Computed values

| crystal | symmetry | case | functional | remark | result |
|---|---|---|---|---|---|
| c-boron nitride | - | Si_B-V_N associate, charge 0, spin 1, about C3v symmetry, nucleus: B with 4 N at 1.55 to 1.57 Å, 4.22 Å from the atom with the most spin, mean of 6 alike | HSE06 | - | quadrupole coupling eQVzz/h of ¹¹B -0.08 MHz; net spin on the atom (in its Voronoi cell) 0.014 electrons; net s spin on the atom (in its PAW sphere) 0.003 electrons; net p spin on the atom (in its PAW sphere) 0.009 electrons |
| alpha-cristobalite SiO2 (101) surface, single silanol coverage 4.9 /nm² | - | reaction O-TaCl4* + AlEt3 → O-TaEtCl3* + AlEt2Cl (ligand swap with a co-reactant; following O-H* + TaCl5 → O-TaCl4* + HCl; the grafted Ta is bonded to one O and one OH of the surface), 1.63 nm² simulation cell | rev-vdW-DF2//r2SCAN+rVV10 | not checked against measurements; a lower path may exist | activation barrier (from the adsorbed state) 0.38 eV; transition-state energy (relative to the separated reactants) -0.77 eV; reverse barrier (from the adsorbed products) 0.75 eV; overall barrier (largest rise from any state to a later one, desorption included) 1.24 eV |
| clean W(110) | - | Al atom (bonded to 2 C and Cl, and to 3 W of the surface) of intact adsorbed AlMe2Cl, 0.88 nm⁻² coverage | r2SCAN ΔSCF on r2SCAN+rVV10 geometries | its lab check passed, but had no case like this; its calibration, in a metal, may not carry over; at best metastable, as a reacted form is lower | core-level Al 2p3/2 binding energy (from the Fermi level, calibrated to one measured line) 72.71 eV |
| cubic carbon | Fd-3m, cubic | substitutional manganese dopant, defect charge of -1 | HSE06 (partly with r2SCAN force constants) + T-matrix | not checked against measurements; from a small supercell, whose images affect the defect strongly | lowest resonant phonon-scattering frequency (sharp or broad, from the scattering phase shifts) 8.9 THz |
| β-Si3N4(0001) with 6.0 OH and 6.0 NH per nm² | - | Zr atom (in C11H24N3Zr; bonded to 3 N and 5 C, and to O of the surface) of reacted ZrCp(NMe2)3 (turned into C11H24N3Zr (with H from the slab, on O)), coverage 0.67 per nm² | PBEsol ΔSCF on r2SCAN+rVV10 geometries | its lab check passed, but had no case like this; the surface is metastable, as it has a lower form; its calibration, in a metal, may not carry over; other products may be lower; less sure for a transition metal in a compound | core-level Zr 3d5/2 binding energy (from the vacuum level of the adsorbate-free surface, calibrated to one measured line) 185.76 eV |
| amorphous oxide with a metal composition of In:Ga:Zn = 2:1:3 | - | O atom (bonded to 1 In, 1 Ga and 1 Zn; 3.25 Å from the defect) at interstitial H (charge -1; as a hydroxyl; nearest metals Zn at 2.5 Å, Zn at 2.6 Å, In at 2.8 Å, Ga at 3.0 Å and In at 3.2 Å) | r2SCAN | such values missed their lab check; a learned potential made the glass; it may ionize in a larger cell; metals trap two of the electrons, and in HSE06 such forms are almost never as stable as charge +1; includes a lasting rearrangement of the glass | quadrupole coupling C_Q of ¹⁷O 5.04 MHz; field-gradient asymmetry η 0.56 |
| monoclinic ZrO2(-111) hydroxylated to 4.5 bridged OH groups/nm² | - | F atom (bonded to C, and to Zr of the surface) of intact adsorbed CHF3, 0.75 nm⁻² coverage | HSE06 ΔSCF on r2SCAN+rVV10 geometries | not checked against measurements | core-level F 1s binding-energy shift (relative to F bonded to C in gaseous CHF3) -1.27 eV |
| amorphous In-Zn-O with In:Zn = 1:5 | - | In atom (bonded to 5 O; 3.94 Å from the defect) at interstitial H (charge -1; as H on metal; nearest metals Zn at 1.6 Å, Zn at 1.8 Å, Zn at 2.2 Å, Zn at 3.3 Å and Zn at 3.3 Å) | LAK on r2SCAN geometries | such values missed their lab check, which had only other elements; a learned potential made the glass; usually not the lowest form at this charge; includes a lasting rearrangement of the glass | quadrupole coupling C_Q of ¹¹⁵In 327 MHz |
| one Sb atom on defect-free freestanding single-layer InSe | - | - | r2SCAN+rVV10 | this method missed its lab check | binding energy (at its deepest site, against the free atom, positive if bound) 0.34 eV |
| amorphous oxide with a metal composition of In:Ga:Zn = 4:1:1 | - | H atom (neighbours In at 1.95 Å (which has 5 O), In at 2.03 Å (5 O); nearest O at 2.72 and 2.76 Å) at an O vacancy holding two H (charge +2; as one H on metal and a hydroxyl; the missing O was bonded to 4 In; nearest metals In at 2.1 Å, In at 2.3 Å, In at 2.5 Å, In at 2.6 Å and Ga at 3.3 Å) | LAK on r2SCAN geometries | such values missed their lab check, which had only other elements; a learned potential made the glass | quadrupole coupling C_Q of ²H -0.027 MHz; field-gradient asymmetry η 0.62 |
| a bilayer of PtSSe (Se-Pt-S from the bottom) on HfS2 in AbC BcA stacking | - | sites lettered from the bottom, anions in capitals, strained to a common lattice | rev-vdW-DF2 | not checked against measurements | electrostatic potential step (vacuum above minus below) -673.6 mV; interlayer shear mode of rigid layers 12.2 cm-1; interlayer breathing mode of rigid layers 28.5 cm-1 |
| amorphous Ga-Zn oxide (Ga:Zn = 1:2) | - | nearest metal to an H on metal at an O vacancy holding two H (charge 0) | r2SCAN | such values missed their lab check; a learned potential made the glass; some sites include a lasting rearrangement of the glass | size of the quadrupole coupling C_Q of ⁶⁷Zn (mean over 7 sites where that is Zn) 25.4 MHz; size of the quadrupole coupling C_Q of ⁶⁷Zn (lowest of 7 sites where that is Zn) 13.6 MHz; size of the quadrupole coupling C_Q of ⁶⁷Zn (highest of 7 sites where that is Zn) 52.5 MHz; scatter (1σ) of the size of the quadrupole coupling C_Q of ⁶⁷Zn (over 7 sites where that is Zn) 13.0 MHz; size of the quadrupole coupling C_Q of ⁷¹Ga (mean over 7 sites where that is Ga) 17.0 MHz; size of the quadrupole coupling C_Q of ⁷¹Ga (lowest of 7 sites where that is Ga) 11.7 MHz |